When Fe_Zr in monoclinic ZrO2 (charge -2, spin 2, about C1 symmetry, nucleus: O with 3 Zr at 2.09 to 2.21 Å and 1 Fe at 2.29 Å, 2.29 Å from the atom with the most spin) is calculated with DD-PBE0 on HSE06 geometries, the ¹⁷O A_iso is -6.79 MHz, the anisotropic ¹⁷O hyperfine coupling constant b (A∥ = a + 2b) is -1.70 MHz, the ¹⁷O quadrupolar coupling constant CQ is 0.46 MHz and the spin density integrated over the atom's Voronoi cell is 0.029 electrons.

We ran DD-PBE0 on HSE06 geometries on a Ge_Al-F_O pair in alpha-Al2O3 (#167) (charge -1, spin 1/2, about C1 symmetry, nucleus: O with 4 Al at 1.87 to 1.99 Å, 2.86 Å from the atom with the most spin) (remark: this charge is never the stable one) and found that its ¹⁷O A_iso is -40.9 MHz, its anisotropic ¹⁷O hyperfine coupling constant b (A∥ = a + 2b) is -4.16 MHz, its ¹⁷O quadrupolar coupling constant CQ is 2.27 MHz and its spin density integrated over the atom's Voronoi cell is 0.042 electrons.

We ran DD-PBE0 on HSE06 geometries on Pt_Ti in rutile (TiO2) (charge +1, spin 1/2, about C1 symmetry, nucleus: O with 2 Ti at 1.94 to 2.02 Å and 1 Pt at 1.97 Å, 2.76 Å from the atom with the most spin) and found that its ¹⁷O A_iso is -0.15 MHz, its anisotropic ¹⁷O hyperfine coupling constant b (A∥ = a + 2b) is -4.82 MHz, its ¹⁷O quadrupolar coupling constant CQ is -6.74 MHz and its spin density integrated over the atom's Voronoi cell is 0.028 electrons.

We ran DD-PBE0 on HSE06 geometries on Bi_Hf in monoclinic HfO2 (charge 0, spin 1/2, about C1 symmetry, nucleus: O with 3 Hf at 2.15 to 2.23 Å and 1 Bi at 2.29 Å, 2.29 Å from the atom with the most spin) (remark: this charge is never the stable one) and found that its ¹⁷O A_iso is -25.0 MHz, its anisotropic ¹⁷O hyperfine coupling constant b (A∥ = a + 2b) is -14.9 MHz, its ¹⁷O quadrupolar coupling constant CQ is -1.75 MHz and its spin density integrated over the atom's Voronoi cell is 0.091 electrons.

When a V_O-B_Si pair in hafnon (HfSiO4) (charge 0, spin 1/2, about Cs symmetry, nucleus: O with 1 B at 1.39 Å and 2 Hf at 2.25 Å, 4.42 Å from the atom with the most spin) is calculated with PBEsol on HSE06 geometries, the ¹⁷O A_iso is -6.87 MHz, the anisotropic ¹⁷O hyperfine coupling constant b (A∥ = a + 2b) is -3.29 MHz, the ¹⁷O quadrupolar coupling constant CQ is 4.97 MHz and the spin density integrated over the atom's Voronoi cell is 0.041 electrons.

When Co_Hf in HfZrO4 (#7) (polar orthorhombic phase, Hf and Zr in alternate (001) planes, charge +1, spin 1, about C1 symmetry, nucleus: O with 2 Hf at 2.01 to 2.23 Å and 1 Zr at 2.16 Å, 4.01 Å from the atom with the most spin) is calculated with DD-PBE0 on HSE06 geometries (remark: a lower, rearranged state exists; the ground state is unsure), the ¹⁷O A_iso is -3.90 MHz, the anisotropic ¹⁷O hyperfine coupling constant b (A∥ = a + 2b) is -3.92 MHz, the ¹⁷O quadrupolar coupling constant CQ is 1.68 MHz and the spin density integrated over the atom's Voronoi cell is 0.043 electrons.

We ran r2SCAN on HSE06 geometries on a Fe_Ga-Ca_Ga pair in β-Ga2O3 (#12) (charge -1, spin 5/2, on the Ga site with 6 O at a mean 2.00 Å and the Ga site with 6 O at a mean 2.00 Å, about C1 symmetry, nucleus: O with 2 Ga at 1.83 to 1.85 Å and 1 Fe at 1.99 Å, 1.99 Å from the atom with the most spin) (remark: in a test radical the isotropic part was over 25% off the all-electron value) and found that its ¹⁷O A_iso is -18.0 MHz and its anisotropic ¹⁷O hyperfine coupling constant b (A∥ = a + 2b) is -1.85 MHz.

When S_O in hexagonal GeO2 (charge +1, spin 1/2, about C1 symmetry, nucleus: O with 2 Ge at 1.74 to 1.75 Å, 2.94 Å from the atom with the most spin) is calculated with PBEsol on HSE06 geometries (remark: a lower, rearranged state exists), the ¹⁷O A_iso is -0.80 MHz, the anisotropic ¹⁷O hyperfine coupling constant b (A∥ = a + 2b) is -5.65 MHz, the ¹⁷O quadrupolar coupling constant CQ is -7.24 MHz and the spin density integrated over the atom's Voronoi cell is 0.034 electrons.

We ran HSE06 hybrid DFT on Ir_Ti in antiferrodistortive SrTiO3 (charge +2, spin 3/2, about C1 symmetry, nucleus: O with 2 Ti at 1.87 to 2.05 Å and 2 Sr at 2.67 to 2.69 Å, 4.28 Å from the atom with the most spin, mean of 2 alike) (remark: some of the distortion may be the host's own) and found that its ¹⁷O A_iso is -0.45 MHz, its anisotropic ¹⁷O hyperfine coupling constant b (A∥ = a + 2b) is -0.63 MHz, its ¹⁷O quadrupolar coupling constant CQ is -1.02 MHz, its quadrupolar asymmetry parameter ηQ is 0.10, its spin density integrated over the atom's Voronoi cell is 0.009 electrons and its p contribution to the site's PAW-sphere spin magnetisation is 0.008 electrons.

We ran DD-PBE0 on HSE06 geometries on a H_i-Al_Si pair in zircon-type ZrSiO4 (charge -1, spin 1/2, about C1 symmetry, nucleus: O with 1 Si at 1.61 Å and 2 Zr at 2.17 to 2.19 Å, 2.17 Å from the atom with the most spin) (remark: this charge is never the stable one) and found that its ¹⁷O A_iso is 4.89 MHz, its anisotropic ¹⁷O hyperfine coupling constant b (A∥ = a + 2b) is -2.15 MHz and its spin density integrated over the atom's Voronoi cell is 0.043 electrons.

When a Zr_Si-Sn_Si pair in α-quartz SiO2 (#154) (charge +1, spin 1/2, about C1 symmetry, nucleus: O with 1 Si at 1.61 Å and 1 Zr at 1.89 Å, 2.55 Å from the atom with the most spin) is calculated with PBEsol on HSE06 geometries, the ¹⁷O A_iso is -3.94 MHz, the anisotropic ¹⁷O hyperfine coupling constant b (A∥ = a + 2b) is -10.5 MHz, the ¹⁷O quadrupolar coupling constant CQ is -2.28 MHz and the spin density integrated over the atom's Voronoi cell is 0.064 electrons.

We ran HSE06 hybrid DFT on B on Mg's site next to N on O's site in MgO (Fm-3m) (charge -1, spin 1/2, about Cs symmetry, nucleus: O with 5 Mg at 1.95 to 2.05 Å, 2.81 Å from the atom with the most spin) (remark: this charge is never the stable one) and found that its ¹⁷O A_iso is -32.0 MHz, its anisotropic ¹⁷O hyperfine coupling constant b (A∥ = a + 2b) is -4.26 MHz, its ¹⁷O quadrupolar coupling constant CQ is 1.71 MHz, its quadrupolar asymmetry parameter ηQ is 0.19, its spin density integrated over the atom's Voronoi cell is 0.036 electrons and its spin-up minus spin-down s occupation in the atom's PAW sphere is 0.004 electrons.